Within HSE06-D3(BJ)//r²SCAN+rVV10, the etch step (*O)SiF3 + HF(g) → *OH + SiF4(g) (HF breaking the last Si-O back bond, with a neighbouring group of the surface as the proton's relay; once the site has reacted with 2 HF) on amorphous SiO2 surface with 4.1 OH nm⁻² (Si site, starting bonds (Å): F 1.56, F 1.57, F 1.57, O 1.60, cell 1.45 nm²) (remark: r2SCAN+rVV10 missed its lab check on barriers; a lower path may exist; one patch of a glass that a learned potential made; one site of one small amorphous model; the surface is metastable, as it has a lower form) is found to have a reaction barrier with respect to the adsorbed reactant of 0.86 eV, an energy of the TS referenced to the separated reactants of 0.28 eV and a reverse activation barrier relative to the adsorbed products of 0.72 eV.
Within ωB97M-V//r²SCAN+rVV10, the reaction GeH4(g) + Cl* → GeH3* + HCl(g) (exchange with a surface group; the two bonds swap partners) at a surface Si atom on Si(110) surface covered with adsorbed chlorine (1.25 nm² surface cell) (remark: not checked against measurements; includes the strain of a crowded layer) is found to have an activation energy with respect to the adsorbed reactant of 3.70 eV, an apparent barrier referenced to separated reactants of 3.50 eV and an Ea,rev (from adsorbed products) of 0.72 eV.